ScNbInC (space group No. 164); MACE-MPA-0 (machine-learned potential); energy of formation: -0.53 eV per atom
MgZrO$_{3}$ (space group No. 167); LAK; theoretical band gap: 4.91 eV
CBr$_{2}$Se$_{4}$ (space group No. 33), uniaxially strained by +1.5% along [010]; v2-sregTM; hole mass (harmonic mean over directions): 1.998 m_e
MoMnIr$_{6}$ (space group No. 187); N12 (remark: not the ground state); density of states within about 0.2 eV of the Fermi level: 0.853 states/eV per atom; spin polarisation near the Fermi level: 45.50 %; largest spin moment on one atom: 2.580 μB
MgMnSe$_{2}$ (space group No. 123), at 2.5 GPa; PBEsol (remark: not the ground state); theoretical band gap: 0.00 eV
HgMnBr6 (space group C2/m); SCAN+rVV10; volume: 28.1 Å³ per atom
MnCo$_{2}$Ni$_{9}$ (space group No. 123), at 4 GPa; r²SCAN; spin polarisation near the Fermi level: -67.37 %; largest spin moment on one atom: 3.609 μB
Pt$_{2}$PdNi$_{3}$ (space group No. 156); PBEsol+DMFT; largest lasting moment of a d shell in the paramagnet: 0.586 μB; largest instantaneous moment of a d shell: 1.065 μB; mass enhancement of the quasiparticles: 2.411
Ti$_{3}$Nb$_{3}$Au$_{2}$ (space group No. 155); PBEsol+SOC; density of states within about 0.2 eV of the Fermi level: 0.678 states/eV per atom
W$_{3}$Te$_{4}$ (space group No. 176); LDA; elastic constant C33: 155.1 GPa; elastic constant C44: 62.34 GPa; Poisson's ratio (Hill average): 0.227; longitudinal speed of sound in a polycrystal: 3.586 km/s; transverse speed of sound in a polycrystal: 2.131 km/s; elastic Debye temperature: 247.6 K
C$_{10}$H$_{4}$Cl$_{5}$NO$_{2}$S (space group No. 2), uniaxially strained by -3% along [001]; rVV10; lowest optical phonon at the zone centre (negative if imaginary): 35.05 cm⁻¹
Sr$_{3}$In$_{2}$O$_{6}$ (space group No. 139); HLE16; mean electron mass: 0.40 electron masses